Simulation summary

Compound, Case, Method, Average Z*_Born(La) [e], Average Z*_Born(Zr) [e], Average Z*_Born(Hf) [e], Average Z*_Born(O) [e]
monoclinic (P21/c) Hf0.25Zr0.75O2 with La on 6.25% of the cation sites and compensating vacancies on 1.56% of the O sites, "stress-free, one quasi-random Zr23Hf7La2O63 cell", r2SCAN+rVV10, 4.33, 5.25, 5.21, -2.63